compound  symmetry  case  functional  defect formation energy [eV]
trigonal ordered Hf₀.₆Zr₀.₄S₁.₂Se₀.₈  P3m1, No. 156  neutral missing S atom (VS) (site 2 of 6), relative to the pure elements, supercell of 45 atoms  MACE-MPA-0+D3(BJ) (machine-learned potential)  3.06